r2SCAN meta-GGA run on am-InGaZnO4, O atom (neighbours Ga at 1.88 Å (which has 4 O), Zn at 1.99 Å (4 O), Zn at 2.00 Å (4 O), Zn at 2.05 Å (4 O); 2.63 Å from the defect) at interstitial H (charge 0; as H on metal; nearest metals Zn at 1.7 Å, In at 2.2 Å, Ga at 2.7 Å, Ga at 3.1 Å and Ga at 3.2 Å) (remark: a learned potential made the glass; the structure isn't a minimum in HSE06; this form is never the stable one in HSE06) finished: ¹⁷O a_iso = -15.3 MHz, smallest-magnitude ¹⁷O A-tensor principal component = -2.9 MHz, principal ¹⁷O HFCC (middle in magnitude) = -3.0 MHz, ¹⁷O hyperfine principal value (largest in magnitude) = -40.1 MHz